{"compound": "TlVAsI6", "space_group": "P312", "method": "r²SCAN+U+rVV10", "absolute value of eQV_zz/h at the iodine nucleus [MHz]": 663, "highest nuclear quadrupole resonance frequency of iodine [MHz]": 178}
{"compound": "Hf2NbRh", "space_group": "P4/mmm", "method": "DFT (r2SCAN)", "absolute value of eQV_zz/h at the niobium nucleus [MHz]": 49.2, "highest nuclear quadrupole resonance frequency of niobium [MHz]": 8.21, "electric field gradient V_zz at Rh [×10²¹ V/m²]": 9.00, "asymmetry parameter of the electric field gradient at Rh": 0.00}
{"compound": "VW6Mo", "space_group": "Cmmm", "method": "DFT (r2SCAN)", "absolute value of eQV_zz/h at the molybdenum nucleus [MHz]": 0.144, "highest nuclear quadrupole resonance frequency of molybdenum [MHz]": 0.042}
{"compound": "Sc5ZrIn3", "space_group": "P6_3/mcm", "method": "DFT (r2SCAN)", "absolute value of eQV_zz/h at the indium nucleus [MHz]": 69.3, "highest nuclear quadrupole resonance frequency of indium [MHz]": 11.3}